Q: What does r²SCAN+D3(BJ) give for a sheet of 1T-HfSe2 (P-3m1) (4 layers)?
A: The m_e* is 0.38 m_e.

Q: What does PBEsol give for FrRb4H5 (Immm)?
A: The m_e* is 0.51 m_e.

Task: estimate the rVV10 result for O3PdTe (C2/m, No. 12).
Answer: m_e* 0.72 m_e

Task: estimate the EV93 result for GaIn3N6Sc2 (C2/m, No. 12).
Answer: m_e* 0.11 m_e

Q: What does MGGAC give for CsHgNaTe2 (I-4m2, No. 119)?
A: The m_e* is 0.22 m_e.

Task: estimate the PBEsol result for LiNa3NpO5 (Cm, No. 8) (remark: doubtful).
Answer: m_e* 4.00 m_e

Q: What does PBEsol give for ordered Mg0.5Zn0.5Se (I-42d, No. 122)?
A: The m_e* is 0.14 m_e.

Q: What does r2SCAN give for Cd2CsPbRbSe4 (Cm, No. 8)?
A: The m_e* is 0.47 m_e.